decomposition step of surface-bound cyclic C(CHCH)CH(O)CHCHCHCH to cyclic C(CHC)CH(O)CHCHCHCH plus adsorbed H on Ru(10-15) by harmonic transition-state theory on r2SCAN+rVV10//rev-vdW-DF2 (remark: the same calculation in rev-vdW-DF2 missed its lab check on barriers) -> log10(k_f/s⁻¹) at 200 °C 13.0, log10(k_f/s⁻¹) at 300 °C 13.1, log10(k_f/s⁻¹) at 400 °C 13.1, common logarithm of the rate constant of the back reaction in s⁻¹ per site, at 300 °C and unit coverages 5.1